Computed values

| compound | space group | system | theory | remark | result |
|---|---|---|---|---|---|
| MoTa$_2$Ge$_2$Si$_4$ | C222, #21 | - | PET-OMat-S (machine-learned potential) | - | bulk elastic modulus 177 GPa |
| Ni$_3$P$_2$ | P-4m2, #115 | - | MS0 | - | theoretical bandgap energy 0.00 eV |
| Mg$_3$Au$_4$Mn | I4/mmm, #139 | - | SevenNet-0 (machine-learned potential) | - | cell volume per atom 17.6 Å3/atom |
| sodium hydroselenide | Cc, #9 | - | r²SCAN | doubtful: it relaxed to a cell whose proportions differ from the given one's by over 8% | direction-averaged hole mass m$_h$ (harmonic mean) 1.432 m_e; median energy of optical excitations 7.534 eV |
| VSn2PtSe8 | P-3m1 | - | r²SCAN+rVV10 | - | lattice constant a 3.736 Å; c-axis length 23.56 Å; crystallographic density D$_x$ 6.502 g/cm^3; mean distance to the closest neighbouring atom 2.616 Å |
| TaW5Nb | Fmm2 | - | r²SCAN | - | electronic density of states near the Fermi level (within about 0.2 eV) 0.395 states/eV per atom |
| SnPdAg | F-43m, #216 | - | LDA | - | cell volume per atom 19.7 Å3/atom |
| CoTa$_8$ | I4/mmm, #139 | - | PBEsol | - | elastic stiffness constant C$_{33}$ 292.2 GPa; elastic stiffness constant C$_{44}$ 67.94 GPa; polycrystalline Poisson's ratio ν (Hill average) 0.350; longitudinal acoustic velocity (polycrystalline average) 4.308 km s⁻¹; isotropic aggregate V$_S$ 2.068 km s⁻¹; elastic Debye temperature θ$_D$ 270.4 K |
| Sn$_4$CdSe$_5$ | I4/mmm, #139 | - | r²SCAN | - | formation energy per atom -0.45 eV per atom |
| Zr2S3Se | - | sheet | HSE06 | - | theoretical bandgap energy 1.64 eV |
| CaZnGe2O6 | R-3 | - | PBEsol | - | effective mass of electrons 0.37 m_e |
| LaNaK$_2$F$_6$ | I4/m, #87 | +1.5% biaxial strain in the (001) plane, other dimensions held | r²SCAN | doubtful | direction-averaged hole mass m$_h$ (harmonic mean) 4.330 m_e |